According to rev-vdW-DF2, the reaction Rh(Me-amd)(CO)2* → Rh(Me-amd)(CO)* + CO* on Rh(111) precovered with 15.9 Zn per nm² (1.57 nm² cell, Me-amd: N,N'-dimethylacetamidinate) (remark: this method missed its lab check on clean surfaces' barriers; the barrier may be too high, as the path starts above the reactants' lowest state) has a reaction barrier measured from the adsorbed reactant of 0.92 eV, an apparent activation energy relative to the gas-phase reactant of -0.40 eV and a ΔE$_{a}$,app (covered − clean), with gas-phase reference states of 2.97 eV.

At the rev-vdW-DF2 level, the loss of one Cl atom from adsorbed MoOCl$_{3}$ to the Mo(110) surface, leaving MoOCl$_{2}$* and Cl*, at a hydrogen precoverage of 10.7 atoms per nm² (A = 1.12 nm²) (remark: this method missed its lab check on clean surfaces' barriers; it may split as it lands; the barrier may be too low, as DFT didn't follow the whole path) shows a reaction barrier measured from the adsorbed reactant of 0.27 eV.

At the RPBE//rev-vdW-DF2 level, the reaction Ir(C2H4)2(Cp)* → Ir(C2H4)(Cp)* + C2H4* on Ir(211) precovered with 4.4 CO per nm² (A = 1.82 nm²) (remark: an adsorbate's ring lies on the surface, and has nearly left its metal; the barrier may be far too high, as the path may not begin at the reactant's lowest pose) shows a reaction barrier measured from the adsorbed reactant of 1.16 eV and an activation energy of the reverse reaction from the separately adsorbed products of 2.42 eV.

At the RPBE//rev-vdW-DF2 level, the reaction SiHF* → SiF* + H* on Si-terminated Mo5Si3(110) (remark: the barrier may be too low, as DFT didn't follow the whole path) shows a reaction barrier measured from the adsorbed reactant of 0.49 eV.

At the r²SCAN+rVV10//rev-vdW-DF2 level, Cl scission step SiCl$_{3}$OC(CH$_{3}$)(CHC(CH$_{3}$)(O))* → SiCl$_{2}$OC(CH$_{3}$)(CHC(CH$_{3}$)(O))* + Cl* on the Co/Si termination of CoSi$_{2}$(110) (remark: the same calculation in rev-vdW-DF2 missed its lab check; a lower, chelated state may have been missed; DFT didn't follow the whole path) shows a reaction barrier measured from the adsorbed reactant of 0.51 eV.

According to r²SCAN+rVV10//rev-vdW-DF2, the dissociation of adsorbed MoO$_{2}$Br$_{2}$ into adsorbed MoO$_{2}$Br and Br on H-covered, Si-terminated tetragonal MoSi$_{2}$(112) (7.3 H nm⁻²) (A = 1.24 nm²) (remark: the same calculation in rev-vdW-DF2 missed its lab check on clean surfaces' barriers; the surface itself rearranges; the layer rearranges into a higher form than its reference, and a lower one may exist; the saddle has no imaginary mode on a rigid slab) has a reaction barrier measured from the adsorbed reactant of 1.02 eV.

At the r²SCAN+rVV10//rev-vdW-DF2 level, the reaction CH3N(CH3)CH2CHN(CH3)CH3* → CH3N(CH3)CHCH2* + N(CH3)2* on Al-terminated NiAl(100) (remark: the same calculation in rev-vdW-DF2 missed its lab check) shows a reaction barrier measured from the adsorbed reactant of 0.86 eV.

According to rev-vdW-DF2, the reaction CH3N(CH)CH3* → N(CH3)2* + CH* on Al-terminated D023-ZrAl3(110) (remark: this method missed its lab check) has a reaction barrier measured from the adsorbed reactant of 0.74 eV.